crystal & space group & case & method & remark & result \\
\hline
sinoite (Si$_{2}$N$_{2}$O) & - & $\mathrm{Al_{Si}}$-$\mathrm{H_{i}}$ associate, charge -1, spin 1/2, about C1 symmetry, nucleus: H with 2 O at 2.39 to 2.46 Å and 2 N at 2.46 to 2.55 Å, part of the defect and with the most spin & DD-PBE0 on HSE06 geometries & this charge is never the stable one & isotropic ¹H hyperfine coupling a 1412 MHz; axial ¹H hyperfine coupling b (A∥ = a + 2b) -0.91 MHz; net spin on the atom (in its Voronoi cell) 0.851 electrons \\
α-Al2O3 & R-3c & C on O's site next to interstitial H, charge 0, spin 1/2, about C1 symmetry, nucleus: H with 1 C at 1.09 Å and 1 Al at 1.86 Å, part of the defect, 1.09 Å from the atom with the most spin & HSE06 & - & isotropic ¹H hyperfine coupling a -23.1 MHz; axial ¹H hyperfine coupling b (A∥ = a + 2b) -17.6 MHz; net spin on the atom (in its Voronoi cell) 0.065 electrons; net s spin on the atom (in its PAW sphere) -0.005 electrons; net p spin on the atom (in its PAW sphere) 0.006 electrons \\
α-quartz SiO$_{2}$ & - & $\mathrm{N_{O}}$-$\mathrm{H_{i}}$ associate, charge +1, spin 1/2, about C1 symmetry, nucleus: H with 1 N at 1.03 Å, part of the defect, 1.03 Å from the atom with the most spin & r²SCAN on HSE06 geometries & - & isotropic ¹H hyperfine coupling a -59.1 MHz; axial ¹H hyperfine coupling b (A∥ = a + 2b) 27.3 MHz; net spin on the atom (in its Voronoi cell) 0.044 electrons \\